Computed values

[DFT-r2SCAN] belovite-type NaSr3GdP3O12F: conduction-band density-of-states effective mass = 39 mₑ, NC (300 K) = 6.2e+21 cm⁻³, energy separation to the next conduction band of the same spin = 0.00 eV, separation between Ec↑ and Ec↓ = 1.23 eV, hole eff. mass = 13 mₑ, density of states effective mass of holes = 15 mₑ
[DFT-r2SCAN] lithium nitridotungstate (space group P42/nmc): conduction-band density-of-states effective mass = 2.8 mₑ, NC (300 K) = 1.2e+20 cm⁻³, energy separation between the two lowest conduction bands = 0.04 eV, hole eff. mass = 1.7 mₑ, density of states effective mass of holes = 2.4 mₑ, hole effective density of states (Nv) at 300 K = 9.4e+19 cm⁻³
[DFT-r2SCAN] SnB12H12 (space group C2/c): conduction-band density-of-states effective mass = 2.7 mₑ, NC (300 K) = 1.1e+20 cm⁻³, energy separation between the two lowest conduction bands = 0.11 eV, hole eff. mass = 2.2 mₑ, density of states effective mass of holes = 3.5 mₑ, hole effective density of states (Nv) at 300 K = 1.7e+20 cm⁻³
[r2SCAN+rVV10] Re2PCl13 (space group P21/m): conduction-band density-of-states effective mass = 10 mₑ, NC (300 K) = 8.1e+20 cm⁻³, energy separation to the next conduction band of the same spin = 0.01 eV, hole eff. mass = 13 mₑ, density of states effective mass of holes = 8.5 mₑ, hole effective density of states (Nv) at 300 K = 6.3e+20 cm⁻³
[DFT-r2SCAN] ScAgSe2 (space group R3m): conduction-band density-of-states effective mass = 2.2 mₑ, NC (300 K) = 8.1e+19 cm⁻³, energy separation between the two lowest conduction bands = 1.43 eV, hole eff. mass = 0.52 mₑ, density of states effective mass of holes = 0.87 mₑ, hole effective density of states (Nv) at 300 K = 2.1e+19 cm⁻³
[DFT-r2SCAN] In3CsF10 (space group Pmma): conduction-band density-of-states effective mass = 0.47 mₑ, NC (300 K) = 8.1e+18 cm⁻³, energy separation between the two lowest conduction bands = 2.19 eV, hole eff. mass = 12 mₑ, density of states effective mass of holes = 16 mₑ, hole effective density of states (Nv) at 300 K = 1.6e+21 cm⁻³
[DFT-r2SCAN] PtCs2H4 (space group P42/mnm): conduction-band density-of-states effective mass = 4.2 mₑ, NC (300 K) = 2.2e+20 cm⁻³, energy separation between the two lowest conduction bands = 0.00 eV, hole eff. mass = 17 mₑ, density of states effective mass of holes = 14 mₑ, hole effective density of states (Nv) at 300 K = 1.3e+21 cm⁻³
[DFT-r2SCAN] AgSeO4 (space group C2/c): conduction-band density-of-states effective mass = 6.1 mₑ, NC (300 K) = 3.8e+20 cm⁻³, energy separation to the next conduction band of the same spin = 0.04 eV, separation between Ec↑ and Ec↓ = 2.08 eV, hole eff. mass = 2.4 mₑ, density of states effective mass of holes = 1.5 mₑ
[DFT-r2SCAN] NaNb2O8P (space group P212121): conduction-band density-of-states effective mass = 3.2 mₑ, NC (300 K) = 1.4e+20 cm⁻³, energy separation between the two lowest conduction bands = 0.00 eV, hole eff. mass = 5.9 mₑ, density of states effective mass of holes = 6.9 mₑ, hole effective density of states (Nv) at 300 K = 4.6e+20 cm⁻³
[r2SCAN+rVV10] MnBiSe2I (space group C2/m): conduction-band density-of-states effective mass = 1.0 mₑ, NC (300 K) = 2.5e+19 cm⁻³, energy separation to the next conduction band of the same spin = 0.22 eV, hole eff. mass = 0.92 mₑ, density of states effective mass of holes = 2.3 mₑ, hole effective density of states (Nv) at 300 K = 8.6e+19 cm⁻³
[r2SCAN+rVV10] NpZn2RbCl8 (space group R-3): conduction-band density-of-states effective mass = 21 mₑ, NC (300 K) = 2.4e+21 cm⁻³, energy separation to the next conduction band of the same spin = 0.13 eV, separation between Ec↑ and Ec↓ = 0.80 eV, density of states effective mass of holes = 22 mₑ, hole effective density of states (Nv) at 300 K = 2.6e+21 cm⁻³
[r2SCAN+U+rVV10] In2Mn2TlCl7 (space group C2/m): conduction-band density-of-states effective mass = 1.1 mₑ, NC (300 K) = 3e+19 cm⁻³, energy separation to the next conduction band of the same spin = 0.01 eV, hole eff. mass = 2.1 mₑ, density of states effective mass of holes = 2.6 mₑ, hole effective density of states (Nv) at 300 K = 1.1e+20 cm⁻³
[DFT-r2SCAN] lanthanum sulfofluoride (space group P63/mmc): conduction-band density-of-states effective mass = 3.0 mₑ, NC (300 K) = 1.3e+20 cm⁻³, energy separation between the two lowest conduction bands = 0.00 eV, hole eff. mass = 1.4 mₑ, density of states effective mass of holes = 4.7 mₑ, hole effective density of states (Nv) at 300 K = 2.6e+20 cm⁻³
[r2SCAN+rVV10] C4H8N6 (space group P21/c): conduction-band density-of-states effective mass = 4.4 mₑ, NC (300 K) = 2.3e+20 cm⁻³, energy separation between the two lowest conduction bands = 0.07 eV, hole eff. mass = 6.4 mₑ, density of states effective mass of holes = 9.2 mₑ, hole effective density of states (Nv) at 300 K = 7e+20 cm⁻³
[DFT-r2SCAN] PtSr2K3O6 (space group C2/m): conduction-band density-of-states effective mass = 15 mₑ, NC (300 K) = 1.5e+21 cm⁻³, energy separation to the next conduction band of the same spin = 2.34 eV, hole eff. mass = 5.6 mₑ, density of states effective mass of holes = 12 mₑ, hole effective density of states (Nv) at 300 K = 1.1e+21 cm⁻³
[r2SCAN+rVV10] AlBe2LiTe4 (space group I-42m): conduction-band density-of-states effective mass = 1.1 mₑ, NC (300 K) = 2.7e+19 cm⁻³, energy separation between the two lowest conduction bands = 0.00 eV, hole eff. mass = 0.56 mₑ, density of states effective mass of holes = 1.4 mₑ, hole effective density of states (Nv) at 300 K = 4.2e+19 cm⁻³